DFT results

Q: What does MS2 give for Ti2PBr (P-6m2)?
A: The density of states within about 0.2 eV of the Fermi level is 0.556 states/eV per atom and the mean Fermi velocity is 2.427 10⁵ m/s.

Task: estimate the PBE+D3(BJ) result for MoReP2Cl2 (Cm) (-3% biaxial strain in the (100) plane).
Answer: volume 17 Å³ per atom

Task: estimate the DFT-PBEsol result for hexagonal MoHfN2 (P-6m2, No. 187).
Answer: volume 11 Å³ per atom

Q: What does PBE+D3(BJ) give for trigonal TiSeS (P-3m1, No. 164) (uniaxially strained by -0.8% along [11-20])?
A: The lattice constant a is 3.409 Å, the lattice constant c is 11.41 Å, the density is 4.619 g/cm³, the mean distance to the nearest neighbour is 2.471 Å, the shortest distance from Se to its first shell of neighbours is 2.525 Å and the longest distance from Se to its first shell of neighbours is 2.530 Å.